Calculated properties

Calculations on CoMg8Sn2 [C2/m, No. 12] with r2SCAN meta-GGA yield an EFG Vzz (Co) of 2.02 ×10²¹ V/m², an EFG asymmetry parameter η at the Co site of 0.82, a magnitude of CQ(Co) of 20.5 MHz, a highest NQR transition frequency for Co of 4.07 MHz, an EFG Vzz (Sn) of -2.38 ×10²¹ V/m² and an EFG asymmetry parameter η at the Sn site of 0.34.

Calculations on AlBaInPd2 [P4/nmm, No. 129] with r2SCAN meta-GGA yield a plasma frequency of 4.58 eV, a r.m.s. Fermi speed of 5.86 ×10⁵ m/s, a ρ0λ product of 14.5 ×10⁻¹⁶ Ω m², a lowest plasma frequency ωp of 3.22 eV, a largest principal plasma frequency of 5.12 eV and an electrical resistivity times electron mean free path (ρ·λ) for transport along the best axis of 11.2 ×10⁻¹⁶ Ω m².

With r2SCAN meta-GGA, we obtain for Y2Mg3In3 [Pmmm] a C44 of 47.3 GPa, a C55 of 52.5 GPa and a C66 of 45.6 GPa.

With HSE06 hybrid DFT, we obtain for AgBaCr2O8 [P-1, No. 2] a calculated smallest direct band-gap energy Eg,dir of 1.90 eV.

Calculations on Cl2Re3S4Tl [P-1, No. 2] with r2SCAN+rVV10 yield a bandgap pressure coefficient αP of -81.4 meV/GPa, a calculated derivative of the band gap with respect to ln V of 1.88 eV, a calculated aV (lowest direct gap) of 1.86 eV and an incompressibility K of 23.0 GPa.

With r2SCAN meta-GGA, we obtain for AuEr2 [Pnma, No. 62] a hyperbolic bandwidth of 0.00 eV and an absorptive part ε2 of the interband dielectric function averaged from 800 to 2500 nm of 27.

Calculations on Cu2Pt5Rh2 [C2/m, No. 12] with r2SCAN meta-GGA yield a 4d orbital population per Rh atom (occupied states) of 8.2, a DOS-weighted average of E − EF over occupied Rh 4d states of -2.71 eV, a 5d orbital population per Pt atom (occupied states) of 9.0, a DOS-weighted average of E − EF over occupied Pt 5d states of -3.43 eV, a 3d orbital population per Cu atom (occupied states) of 9.7 and a DOS-weighted average of E − EF over occupied Cu 3d states of -2.45 eV.

Calculations on BiSc(PO4)2 [P-3m1] with r2SCAN meta-GGA yield an in-plane electron effective mass m*ab of 1.8 m₀ and an electron effective mass along the c axis of 2.4 m₀.

With r2SCAN+rVV10 shifted to the HSE06 gap, we obtain for Ba5P4 [Pnma, No. 62] a n∞ of 2.87, an ion-clamped dielectric constant of 8.23, an optical constant n at 589 nm of 3.67, a long-wavelength birefringence of 0.029, a birefringence at a wavelength of 589 nm of 0.238 and a direct optical absorption onset E_onset at 1 μm⁻¹ of 1.78 eV.

With r2SCAN+U, we obtain for Na2LiMnCl6 [P1] an EFG Vzz (Li) of -0.153 ×10²¹ V/m², an EFG asymmetry parameter η at the Li site of 0.12, a magnitude of CQ(Li) of 0.148 MHz, a highest NQR transition frequency for Li of 0.074 MHz, an EFG Vzz (Mn) of -2.78 ×10²¹ V/m² and an EFG asymmetry parameter η at the Mn site of 0.03.

With r2SCAN meta-GGA, we obtain for GaHo [Cmcm, No. 63] (remark: metallic, and in good metals electrons carry most of the heat) a B/G of 1.52, a longitudinal sound velocity of 4.11 km s⁻¹, a shear sound velocity of 2.43 km s⁻¹, a mean sound speed of 2.69 km s⁻¹, a TD of 281 K and a κ_min of 0.61 W m⁻¹ K⁻¹.

Calculations on C4H6NiO6 [P21/c, No. 14] with r2SCAN+U+rVV10 yield a compression modulus of 16 GPa.

Calculations on CuSeSnTe2Y [Cmcm, No. 63] with r2SCAN+rVV10 yield a formation energy relative to the convex hull of 91 meV atom⁻¹, an E_coh per atom of 4.14 eV atom⁻¹, a density of 6.42 g/cm³ and an energy of formation including the spin-orbit interaction of -0.856 eV atom⁻¹.

Calculations on Au3Cd5 [I4/mcm] with r2SCAN meta-GGA yield a ρ × λ (worst axis) of 23.9 ×10⁻¹⁶ Ω m².

With r2SCAN meta-GGA, we obtain for Ag2InSc8 [C2/m, No. 12] a formation energy from the elements of -0.2 eV atom⁻¹.

Calculations on CoPt9Al2 [P4/mmm] with r2SCAN meta-GGA yield a cell volume per atom of 15 Å³ per atom.